Simulation summary

the reaction Al(N(CH3)2)I2* → Al(N(CH3)2)I* + I* on Al-terminated γ-TiAl(110) / RPBE//rev-vdW-DF2 (remark: this method puts whole depositions too far uphill) / ΔEr (each adsorbed species calculated separately) -0.15 eV